{"compound": "B1 lead sulfide(001)", "system": "15.0 Å film", "method": "PBE", "calculated smallest direct gap [eV]": 0.878, "lab value": "bulk PbS (rocksalt, Fm-3m): smallest direct gap 0.41 eV (300 K)"}